Simulation summary

Task: estimate the GGA-PBEsol result for the (110) surface of CrMn2Al in P4/mmm (6.0 Å film) (remark: doubtful).
Answer: mean NN distance 2.408 Å, distance between the top and bottom atomic planes of the slab 4.622 Å and shortest nearest-neighbor distance 2.349 Å